Computed values

[LDA] YScB4 [P6/mmm], neutral vacancy on the Y sublattice (V(Y)), 24-atom cell: density of states within about 0.4 eV of the Fermi energy = 0.295 states/eV per atom
[r²SCAN] Mn6Co5Ge [Cmmm]: volume per atom = 12 A^3/atom
[GAM] BaTiNiP2 [I-4m2], Ni-site Al (Al(Ni)), 1 in 5 (remark: doubtful): total spin magnetic moment of the cell = 0.476 μB, largest local magnetic moment (spin contribution) = 0.053 μB
[HSE] SrPb2F6(001) [Immm], 12.4 Å film: VBM depth below vacuum = 7.1 eV
[GGA-PBEsol] CdSb2O6 [P-31m], neutral O vacancy, 27-atom cell: mean radial displacement of the defect's first coordination shell (positive outward) = -0.072 angstrom, displacement d_max of the most displaced host atom = 0.103 angstrom
[r²SCAN] BaAuO2 [P63/mmc], O-site S (S(O)), 1 in 16: lattice parameter a = 4.259 angstrom, cell length c = 12.19 angstrom, average distance from the dopant atom to the nearest neighboring atom = 2.165 angstrom, ΔV_atom/V_atom = 2.936 %
[PBEsol+DMFT] MnZnGa2 [P4/mmm], Fe substituting for Mn, 1 in 8: long-time d-shell moment in the paramagnet (maximum over sites) = 2.616 μB, highest instantaneous on-site magnetic moment of the d electrons = 2.970 μB
[MS-B86bl] InAu2Sb [P-6m2] (remark: doubtful: it includes the strain energy of another functional's geometry): ΔEf = -0.2 eV atom⁻¹
[LAK] CaPb4S5(010) [Immm], 8.8 Å film: conduction band minimum below the vacuum level = 3.0 eV
[r²SCAN] Rb2MgHF3 [Immm]: reciprocal of the direction-averaged inverse hole effective mass = 2.288 m_e
[HISS] Ca2PtAu [Fm-3m]: density of states within about 0.4 eV of the Fermi energy = 0.368 states/eV per atom
[optB88-vdW] SrSb2(110) [P21/m], 9.5 Å film: work function φ = 4.2 eV
[optPBE-vdW] Ba2HgO2Br2 [C2/m], Br-site S (S(Br)), 1 in 8: calculated largest gap near EF = 2.141 eV, calculated energy of the lowest unoccupied state relative to the highest occupied state = 0.670 eV
[vdW-DF2] In5GaP2As4 [P3m1], Ga-site Zn (Zn(Ga)), 1 in 4: calculated energy of the lowest unoccupied state relative to the highest occupied state = 0.000 eV
[HSEsol] YScGa, slab cut parallel to the (100) plane, about 8 Å thick (on the ordered crystal's own axes), with In for the outermost Ga: density of states within about 0.2 eV of the Fermi energy = 1.137 states/eV per atom
[GGA-PBEsol] Au2Sn [I4/mmm]: volume per atom = 19 A^3/atom